First-principles data

reaction Ru(cymene)(chd)* → Ru(chd)* + cymene* on Ru(10-15) precovered with 0.6 cymene per nm², 1.69 nm² cell, chd: 1,3-cyclohexadiene, cymene: p-cymene; r2SCAN+rVV10//rev-vdW-DF2 (remark: the same calculation in rev-vdW-DF2 missed its lab check on clean surfaces' barriers; the barrier may be far too high, as the path may not begin at the reactant's lowest pose; the search may have missed a lower arrangement of the layer); energy of the activated complex relative to the reactant in the gas phase: -5.03 eV
the reaction Al(CH3)2Cl* → Al(CH3)2* + Cl* on Al/Ni-terminated NiAl(110) precovered with 3.2 CH2CHCH2 per nm², 0.94 nm² cell; RPBE//rev-vdW-DF2 (remark: the saddle has no imaginary mode on a rigid slab); energy of the activated complex relative to the reactant in the gas phase: 1.20 eV; ΔE$_a$,app (covered − clean), with gas-phase reference states: 1.15 eV
CH$_3$OH(ads) → CH$_3$O(ads) + H(ads) on Rh(211) at a CH$_2$CHCH$_2$ precoverage of 2.8 nm⁻², 1.07 nm² cell; r2SCAN+rVV10//rev-vdW-DF2 (remark: the same calculation in rev-vdW-DF2 missed its lab check on clean surfaces' barriers; any barrier to entering the layer is left out; the slab's lower magnetic state isn't used); energy of the activated complex relative to the reactant in the gas phase: -0.06 eV
dissociation HCOOH* → COOH* + H* on the Mo(110) surface precovered with 1.1 toluene molecules per nm², 1.75 nm² cell; RPBE//rev-vdW-DF2 (remark: the barrier may be too high, as the path starts above the reactants' lowest state; any barrier to entering the layer is left out); energy of the activated complex relative to the reactant in the gas phase: -0.40 eV
cleavage of CH$_3$CH(CH$_3$)OH* into CH$_3$C(CH$_3$)OH* and H* on the (111) face of iridium predosed with 2.5 Me-amd per square nanometre, 1.61 nm² cell, Me-amd: N,N'-dimethylacetamidinate; RPBE//rev-vdW-DF2 (remark: any barrier to entering the layer is left out); energy of the activated complex relative to the reactant in the gas phase: 1.93 eV
cleavage of SiH$_4$* into SiH$_3$* + H* on a CoSi$_2$(111) slab terminated by Si and pre-covered by 3.4 acac per nm², 1.49 nm² cell, acac: acetylacetonate; r2SCAN+rVV10//rev-vdW-DF2 (remark: the same calculation in rev-vdW-DF2 missed its lab check on clean surfaces' barriers; the layer has a lower arrangement that the search missed; the surface itself rearranges; counts from the reactant's rearranged layer; the top may be too high, as its layer is in a higher form than the reactant's); energy of the activated complex relative to the reactant in the gas phase: 2.01 eV
the reaction Cu(P(CH3)3)(Cp)* → Cu(Cp)* + P(CH3)3* on Al-terminated θ-CuAl2(001) precovered with 6.0 C2H5 per nm², 1.83 nm² cell; rev-vdW-DF2 (remark: this method missed its lab check on clean surfaces' barriers; the surface itself rearranges; the layer rearranges into a higher form than its reference, and a lower one may exist; the search may have missed a lower arrangement of the layer; getting through the layer probably has a higher barrier); energy of the activated complex relative to the reactant in the gas phase: 1.27 eV
surface reaction AlH$_2$(hfac)(ads) → AlH$_2$(ads) + hfac(ads) on Cu(111), hfac: hexafluoroacetylacetonate; RPBE//rev-vdW-DF2 (remark: DFT didn't follow the whole path; the top lies below the separated reactants or products); energy of the activated complex relative to the reactant in the gas phase: 1.72 eV
the reaction Ni(CH2CHCH2)(Cp)* → Ni(cyclo[CCHCHCHCH])(CH2CHCH2)* + H* on Ni/Si-terminated NiSi(111) precovered with 2.6 N(CH3)2 per nm², 1.16 nm² cell; RPBE//rev-vdW-DF2 (remark: the barrier may be too high, as the path starts above the reactants' lowest state; the layer rearranges into a higher form than its reference, and a lower one may exist; any barrier to entering the layer is left out); energy of the activated complex relative to the reactant in the gas phase: 2.39 eV
dissociation of adsorbed SiH$_3$Cl into SiH$_3$* and Cl* on Ni-terminated δ-Ni$_2$Si(100) (lattice parameters b < a < c) bearing 13.4 Si atoms per nm², 1.05 nm² cell; RPBE//rev-vdW-DF2; energy of the activated complex relative to the reactant in the gas phase: 0.90 eV
decomposition of Ta(CH$_3$)$_3$Cl$_2$* to Ta(CH$_2$)(CH$_3$)$_2$Cl$_2$* + H* over aluminum-terminated Al$_3$Ta(110) with preadsorbed chlorine (7.2 atoms/nm²), 1.4 nm² cell; r2SCAN+rVV10//rev-vdW-DF2 (remark: the same calculation in rev-vdW-DF2 missed its lab check on clean surfaces' barriers; the layer has a lower arrangement that the search missed; the surface itself rearranges; counts from the reactant's rearranged layer; may include a further rebuilding of the surface; a lower path may have been missed); energy of the activated complex relative to the reactant in the gas phase: 0.95 eV
Al(CH$_3$)$_2$Cl* → Al(CH$_3$)Cl* + CH$_3$* on F-precovered (11.9 nm⁻²) Al/Rh-terminated RhAl(110), 1.01 nm² cell; optB88-vdW//rev-vdW-DF2 (remark: the same calculation in rev-vdW-DF2 missed its lab check on clean surfaces' barriers; the layer has a lower arrangement that the search missed; the saddle has no imaginary mode on a rigid slab; the surface itself rearranges; the layer rearranges into a higher form than its reference, and a lower one may exist; may include a further rebuilding of the surface; any barrier to entering the layer is left out); energy of the activated complex relative to the reactant in the gas phase: -1.68 eV
the reaction SiHCl3* → SiHCl2* + Cl* on Si-terminated PtSi(011) (axes b < a < c) precovered with 3.8 PF3 per nm², 1.58 nm² cell; RPBE//rev-vdW-DF2 (remark: the layer has a lower arrangement that the search missed; the barrier may be too high, as the path starts above the reactants' lowest state; the layer rearranges into a higher form than its reference, and a lower one may exist; the saddle is mainly another motion than the bond's breaking); energy of the activated complex relative to the reactant in the gas phase: 1.81 eV
reaction SiH4* → SiH3* + H* on Si-terminated IrSi(011) (axes b < a < c) precovered with 2.5 CH2CHCH2 per nm², 1.57 nm² cell; RPBE//rev-vdW-DF2 (remark: any barrier to entering the layer is left out); energy of the activated complex relative to the reactant in the gas phase: 0.77 eV